DFT results

r2SCAN+rVV10 gives orthorhombic ordered Sn0.5Si0.25Ge0.25O2 [Immm] (remark: doubtful: it includes the strain energy of another functional's geometry) a SnGeO4–SnSiO4 mixing energy (Cmmm endmembers as reference) of 3.870 meV per atom.